GaAs (F-43m) at a substitutional Mn doping level of 6.9×10²⁰ cm⁻³ (Ga-site dopant fraction x = 3.12%) (ordered neutral dopants, r2SCAN lattice parameters of the pristine host, site symmetry -43m, spin-orbit coupling neglected) was studied in DFT (r2SCAN) (remark: not checked against measurements), where its Mn character of the CBM equals 0.2 % and its CBM exchange splitting ΔEex (minority − majority) equals 0.006 eV.